{"compound": "hafnium(IV) sulfide", "space_group": "P-3m1, #164", "system": "lattice parameters set to HfSe2 values", "method": "optB88-vdW", "hole effective mass (harmonic mean over directions) [m₀]": 1.008}
{"compound": "Ba2InGaO5", "space_group": "Cm, #8", "method": "SG4", "hole effective mass (harmonic mean over directions) [m₀]": 3.819}